DFT results

With DFT-PBEsol, we obtain for the (010) surface of WP2 (Cmc21) (5.6 Å film) a work function of 5.1 eV. Calculations on the (001) surface of ZrTiO4 (P2/c) (10.2 Å film) with DFT-PBEsol yield a mean distance to the nearest neighbour of 1.931 Å, a distance between the film's outermost nuclei of 8.630 Å and a shortest distance between two atoms of 1.802 Å. Calculations on the (110) surface of TiNb (I41/amd) (6.8 Å film) with DFT-PBE (remark: doubtful: it includes the strain energy of another functional's geometry) yield a surface energy of 2.0 J/m². With HSE06@PBE, we obtain for a (100) slab of tetragonal zirconium(IV) oxide (9.1 Å thick film) an electron affinity of 1.5 eV. Experimentally, ZrO2 (phase not stated) has an electron affinity of 2.07 eV.